Calculated properties

* polar orthorhombic (Pca21) Hf0.5Zr0.5O2 with uncompensated vacancies on 3.12% of the O sites, (001) film at -2% biaxial strain, one quasi-random Hf16Zr16O62 cell, lowest unconstrained path found for polarization reversal in 32 formula units: LDA (remark: not checked against measurements; a path that begins at a vacancy wasn't tried) switching barrier E$_b$ 32.1 meV per formula unit
* gaseous SiCl2(OMe2), name: dichloro(dimethyl ether)silicon: G0W0@ωB97X-D3(BJ)//ωB97X-D3(BJ) (remark: not checked against measurements) BE of occupied level 15 (levels counted from the highest, degeneracies grouped) 22.9 eV, BE of occupied level 16 (levels counted from the highest, degeneracies grouped) 24.1 eV, BE of occupied level 17 (levels counted from the highest, degeneracies grouped) 24.8 eV, BE of occupied level 18 (levels counted from the highest, degeneracies grouped) 24.8 eV, BE of occupied level 19 (levels counted from the highest, degeneracies grouped) 33.8 eV
* wurtzite GaN (P63mc), In on Ga's site next to Mn on Ga's site, charge +2, spin 1, about C1 symmetry, nucleus: N with 1 Mn at 1.82 Å and 3 Ga at 2.04 Å, 1.82 Å from the atom with the most spin, mean of 2 alike: HSE06 a$_{iso}$(¹⁴N) -3.29 MHz, dipolar hyperfine coupling T of ¹⁴N (A∥ = A$_{iso}$ + 2T) -2.50 MHz, ¹⁴N quadrupole coupling constant e²qQ/h 1.33 MHz, EFG asymmetry parameter η 0.05, spin density integrated over the atom's Voronoi cell -0.069 electrons, local s-channel spin population (PAW-sphere projection) -0.004 electrons
* reaction NiCp2(g) + 25/2 O2(g) → Ni(s) + 10 CO2(g) + 5 H2O(g): RPBE//rev-vdW-DF2 (remark: this method missed its lab check, putting depositions too far uphill) electronic energy change of the reaction, ΔE -52.78 eV, free energy change of the reaction at 200 °C, 1 bar of each gas -53.03 eV, free energy change of the reaction at 300 °C, 1 bar of each gas -53.17 eV, free energy change of the reaction at 400 °C, 1 bar of each gas -53.31 eV
* HfZrO$_4$ (Pc), $\mathrm{Sr_{Hf}}$–$\mathrm{La_{Zr}}$ complex, an ordered alloy, in its lowest form at each charge: HSE06 (remark: not checked against measurements) trap level E$_t$ − E$_v$ (0/-) 0.79 eV, d(E$_T$ − E$_V$)/dp, 0/-1 level 2 meV/GPa, pressure coefficient of the energy separation from the (0/-1) level up to the CBM 9 meV/GPa
* clean Ir(111) surface, band of the antisymmetric deformation of CH3 bonded to N (the higher in wavenumber of 2 such; 2 modes per cell) at the reacting site after the step SiMe3* → SiMe2* + Me* (earlier: SiMe3(NMe2) dissociates at its bond to NMe2), 1.0 nm² cell: r²SCAN+rVV10 (remark: such values missed their lab check in r2SCAN+rVV10; the product may have lower forms) intensity-weighted mean harmonic frequency 1463 cm^-1, vibrational wavenumber in the harmonic approximation with hydrogen exchanged for deuterium 1057 cm^-1
* cubic Y2O3 (Ia-3), N on O's site next to a vacancy of Y, charge -3, spin 1/2, on the Y site with 6 O at a mean 2.28 Å, about C1 symmetry, nucleus: O with 3 Y at 2.13 to 2.23 Å, 3.25 Å from the atom with the most spin: DD-PBE0 on HSE06 geometries ¹⁷O hyperfine coupling (A$_{xx}$ + A$_{yy}$ + A$_{zz}$)/3 -2.57 MHz, electron–nuclear dipolar coupling constant T for ¹⁷O (A∥ = A$_{iso}$ + 2T) -1.98 MHz, e²qQ/h for ¹⁷O -1.18 MHz, spin density integrated over the atom's Voronoi cell 0.012 electrons
* Ru at the Σ7 (321)[-111] symmetric tilt grain boundary in fcc Cu, substituting for Cu, 1.05 solute atoms per nm²: r²SCAN + Landauer transport (remark: this method missed its lab check on pure metals' clean boundaries; what a magnetic solute adds depends strongly on the functional; the functionals differ on the solute's moment; may not be converged) specific resistance, ↑ spin channel only 0.539 fΩ m², spin-down specific resistance 0.755 fΩ m²
* the product complex of the gas-phase silylation Ru(Me-amd)2(CO)2 + SiH2Cl2 → Ru(Me-amd)(SiHCl2)(CO)2 + HMe-amd, singlet; HMe-amd: N,N'-dimethylacetamidine, Me-amd: N,N'-dimethylacetamidinate: ωB97X-D3(BJ) entropy relative to the separated reactants at 298 K and 1 bar -191.8 J/(mol K), sum of Hirshfeld charges on the atoms of the first reactant 0.16 e
* amorphous 1:1:2 indium-gallium-zinc oxide, O atom (neighbours Ga at 1.96 Å (which has 5 O), Zn at 2.00 Å (4 O), In at 2.06 Å (4 O)), defect-free, quenched sample 8, 1 eV broadening, energy scale calibrated to ZnO's measured peak: r²SCAN with a full core hole (remark: not checked against measurements; a learned potential made the glass) O K-edge absorption intensity at the top of peak 1 of 3 (as a cross section) 0.83 Mb, σ$_{abs}$ at O K-edge peak 2 of 3 0.91 Mb, σ$_{abs}$ at the 3rd of 3 O K-edge peaks 0.44 Mb
* α-cristobalite SiO2(101) with 4.9 single silanols per nm², reaction O-InMe(dmp)* + O3 → O-In(dmp)(OOOMe)* (oxidant's insertion; following O-H* + InMe2(dmp) → O-InMe(dmp)* + CH4; the grafted In is bonded to one O of the surface; dmp = 3-dimethylaminopropyl), 1.63 nm² cell: HSE06-D3(BJ)//r²SCAN+rVV10 (remark: not checked against measurements) overall reaction energy, from the separated reactants to the product -2.98 eV
* sublimation Ti2(C8H13O3)2(OiPr)6(s) → Ti2(C8H13O3)2(OiPr)6(g) (C8H13O3 has SMILES CC([O-])=CC(=O)OC(C)(C)C), molecular crystal, space group P-1, 2 formula units per primitive cell, hypothetical packing copied from the Zr analogue: r²SCAN-D4//rev-vdW-DF2 (remark: the same calculation in rev-vdW-DF2 missed its lab check on differences between like compounds) E$_{sub}$ (no ZPE or thermal corrections) 138.6 kJ mol⁻¹, estimated sublimation enthalpy ΔH$_{sub}$ at 298 K (static ΔE$_{sub}$ − 2RT) 133.7 kJ mol⁻¹, van der Waals (D4) contribution to the static-lattice sublimation energy 115.4 kJ mol⁻¹
* amorphous gallium zinc oxide with an atomic Ga:Zn ratio of 2:1, Ga atom (bonded to 4 O; 3.14 Å from the defect) at interstitial H (charge -1; as H on metal; nearest metals Ga at 1.6 Å, Ga at 2.5 Å, Zn at 2.6 Å, Ga at 2.9 Å and Ga at 3.1 Å): r2SCAN (remark: not checked against measurements; a learned potential made the glass; usually not the lowest form at this charge; without the cell's charged background, about 0.2 eV higher per unit of positive charge; with the core hole its sign may differ) initial-state Ga 1s core-level binding energy shift relative to the Ga average in the defect-free film -0.22 eV, initial-state chemical shift of the Ga 1s XPS binding energy from the same atom's defect-free value -0.19 eV
* gaseous AsHBr, name: bromohydridoarsenic: G0W0@ωB97X-D3(BJ)//ωB97X-D3(BJ) (remark: not checked against measurements) BE of occupied level 1 (levels counted from the highest, degeneracies grouped) 8.9 eV, BE of occupied level 2 (levels counted from the highest, degeneracies grouped) 10.4 eV, BE of occupied level 3 (levels counted from the highest, degeneracies grouped) 11.1 eV, BE of occupied level 4 (levels counted from the highest, degeneracies grouped) 11.8 eV, BE of occupied level 5 (levels counted from the highest, degeneracies grouped) 12.0 eV, BE of occupied level 6 (levels counted from the highest, degeneracies grouped) 13.2 eV
* bixbyite In2O3 (Ia-3), C on O's site next to Ga on In's site, charge +2, C1 symmetry, local vibrational mode: the 2nd highest of 3 found about its light atoms: r2SCAN (remark: its lab check passed, but had no case like this) harmonic isotope shift ν(¹³C) − ν(¹²C) for substitution of the defect C atom -32.4 cm^-1
* pristine (100) face of ZrN, ordered monolayer of the carboxylic acid C7H6O2 (R-COOH → RCOO* + ½ H2, R = phenyl): r²SCAN+rVV10 on rev-vdW-DF2 geometries (remark: this kind of calculation missed its lab check) SAM packing density with the lowest energy per adsorbate (3.18 vs 3.82 vs 4.77) 4.77 molecules/nm²
* CH$_3$CHI adsorbed on a (0001) ruthenium surface already carrying 1.9 ethylcyclopentadienyl ligands per square nanometer, 1.59 nm² cell: rev-vdW-DF2 Bader net charge Q$_{ads}$ -0.15 e, ΔΦ$_{ads}$ 0.10 eV, upper end of the adsorbate's harmonic vibrational spectrum 2997 cm^-1
* rock-salt MgO with 2 Sc on Mg sites and 1 Mg vacancy in a 16-formula-unit supercell, lowest arrangement found, stress-free, space group Fmm2, pseudocubic axes a ≤ b ≤ c: PBEsol (remark: the same calculation in PBEsol on the r2SCAN+rVV10 structure missed its lab check) ion-clamped dielectric constant in the a direction 3.43, high-frequency dielectric constant along b 3.43, ε^∞_cc 3.43
* corundum (Al$_2$O$_3$), $\mathrm{Na_{Al}}$ center, net spin 3 μB at charge +1 and 2 μB at charge 0: HISS (remark: the spin is unsure; the carrier changes its orbital on the way; such barriers missed their lab check, and real ones can be far lower) classical hole trapping barrier from configuration-coordinate potential energy curves, defect charge 0 before capture 0.01 eV, Marcus barrier for valence-band hole capture by the 0 charge state 0.01 eV
* β-Ga$_2$O$_3$ film (C2/m phase, (100) orientation, free-standing, 6 cation layers), indexed on a 12.2 × 3.0 × 5.8 Å cell, 2×1 cell, bare, doped with 1 In for Ga per 35 Å² cell, dopants in the second cation layer: PBEsol on r²SCAN+rVV10 geometries (remark: not checked against measurements) solution energy (taking up bixbyite In2O3 and giving off β-Ga2O3) 0.284 eV per In, Δ(E$_{vac}$,near − E$_{vac}$,far) on doping (faces near to and far from the dopants) -0.14 eV
* V_O + N near the interface of m-HfO$_2$(001) on amorphous SiO$_2$, 0.8 Å into the monoclinic HfO2 from interface 2: r2SCAN (remark: one site in one model; a lower state of another sort isn't counted; not checked against measurements) binding energy (positive if bound) relative to a free N atom (Fermi level at mid-gap of monoclinic HfO2) 4.69 eV
* beta-Ga$_2$O$_3$, $\mathrm{K_{Ga}}$ center, charge -1, spin 1/2, on the Ga site with 6 O at a mean 2.00 Å, about C1 symmetry, nucleus: K with 7 O at 2.29 to 2.99 Å, part of the defect, 2.35 Å from the atom with the most spin: HSE06 (remark: this charge is never the stable one; the isotropic part lacks core polarization) ³⁹K isotropic hyperfine parameter a 8.98 MHz, anisotropic ³⁹K hyperfine constant b (A∥ = a + 2b) 4.86 MHz
* amorphous Ga-Zn oxide (Ga:Zn = 5:1), O atom (of a hydroxyl; neighbours Ga at 1.85 Å (which has 4 O), Zn at 2.01 Å (5 O); H at 0.966 Å; 0.97 Å from the defect) at interstitial H (charge +1; as a hydroxyl; nearest metals Ga at 2.5 Å, Zn at 2.6 Å, Ga at 2.8 Å, Ga at 3.4 Å and Zn at 3.5 Å): r²SCAN with a full core hole (remark: such values missed their lab check; a learned potential made the glass; includes a lasting rearrangement of the glass) defect-induced shift of the same atom's O K-edge onset 2.04 eV, O K-edge XANES centroid shift (same atom, with defect minus without) 0.93 eV
* chlorine-on-oxygen substitutional defect in amorphous indium-gallium-zinc oxide (In:Ga:Zn molar ratio of 4:1:1), at an O site originally bonded to Zn at 1.96 Å, In at 2.09 Å, In at 2.14 Å, In at 2.20 Å: DD-PBE0 (remark: a learned potential made the glass; not checked against measurements; one site in one model; includes a lasting rearrangement of the glass) Fermi level, counted upwards from the conduction band minimum, at which the ion takes two electrons and parts into a neutral O vacancy and a distant ion (charge +1) 0.47 eV
* Co (P63/mmc), step along [-12-10] on the (10-10) surface, unreconstructed, one layer high: LDA on rescaled PBEsol geometries (remark: the same calculation in r2SCAN+rVV10 missed its lab check) step formation energy β per unit length extrapolated to infinite terrace width from 7.9–15.8 Å wide terraces 137.0 meV/Å
* Si solute at the Σ5(001) twist GB in bcc W, substituting for W, 1.99 solute atoms per nm²: PBEsol + Landauer transport (remark: the same calculation in r2SCAN missed its lab check on pure metals' clean boundaries; may not be converged) increase in resistance-area product over the clean boundary -0.36 fΩ m², ASR (area-specific resistance) 1.53 fΩ m², mean electron reflection probability 59.7 %, Landauer conductance per unit area 0.3890 ×10¹⁵ S/m²
* heavily Nb-doped In$_2$O$_3$ (Ia-3) with 1.56% substitution on the In sublattice (4.8×10²⁰ cm⁻³), periodic array of neutral dopants, site beside 6 O, at the undoped r2SCAN lattice, site symmetry 2, no spin-orbit coupling: LAK on r²SCAN geometries (remark: the same calculation in HSE06 missed its lab check; the Fermi level is uncertain) Fermi energy referenced to the VBM 3.097 eV, increase in the optical absorption threshold energy 1.192 eV
* Zn-Hf co-doped h-BN-like AlN (16.7% Zn, 16.7% Hf of cation sites), constrained to be planar, clamped to the wurtzite phase's (0001) plane at +2% biaxial strain, one quasi-random Al32Zn8Hf8N48 cell: HSE06 on r²SCAN+rVV10 geometries (remark: this method missed its lab check) calculated band-gap energy (counting any defect levels) 1.98 eV
* Si–H bond scission by HF(aq) in the SiH(SiH$_3$)F–H cluster model of Si, 3 further explicit waters, etchant at 1 mol/L, associative path: PBE0-D3(BJ)/SMD//B3LYP-D4 (remark: this method missed its lab check; the change with temperature is unreliable) common logarithm of the transition-state theory (TST) rate per bond per second in 1 molar etchant at 80 °C 4.0
* acid hydrolysis of the Si–O bond in the SiO$_2$ cluster model Si(OH)F$_2$-OSiH$_3$ by aqueous H$_3$O⁺, 4 further explicit waters, etchant at 1 mol/L, associative path: PBE0-D3(BJ)/SMD//B3LYP-D4 (remark: this method missed its lab check; probably too high, as the hydronium must stay beside the bond) ΔG(separated reactants → reactant complex) at 25 °C 18.4 kJ mol⁻¹, G$_{rel}$ of the 1st TS (forming Si–O bond, 25 °C, zero at separated reactants) 51.4 kJ mol⁻¹, ΔG(INT1, adduct) at 25 °C relative to separated reactants 37.9 kJ mol⁻¹, G(INT2, adduct) − G(separated reactants) at 25 °C 49.1 kJ mol⁻¹, free energy of adduct intermediate IM3 with respect to the isolated reactants at 25 °C 53.7 kJ mol⁻¹, Gibbs free energy of the fourth transition state (Si-O bond cleavage) relative to the separated reactants at 25 °C 61.7 kJ mol⁻¹
* Si_Ga near the SiO$_2$/GaN polar-face interfaces, 3.3 Å into the GaN from interface 1, the Ga face, (0001), of GaN against SiO2: r2SCAN (remark: one site in one model; the same calculation in HSE06 missed its lab check) (+1/0) charge transition level above the VBM of GaN 2.24 eV
* gaseous Co(C2H5)Cl: ωB97M-V//ωB97X-D3(BJ) lowest-energy spin multiplicity 4